crystal, symmetry, case, method, result
Ca3Y2LuRh6, Cmmm, -, r2SCAN+D3(BJ)-ATM, cell volume per atom 19.4 Å³/atom
SrCu2O2, I41/amd, uniaxial strain ∥ [001]: -1%, r2SCAN+D4, ΔE vs. the undeformed cell 0.665 meV/atom; applied uniaxial stress (σ > 0 for tension) -1.478 GPa